First-principles data

Calculations on Mo1 Ni3 [Pmmn, No. 59] with HSE yield a ΔEf of 0.08 eV atom⁻¹.
Calculations on AsTe2 [C2/m] with r²SCAN yield a V/N of 29.7 A^3/atom.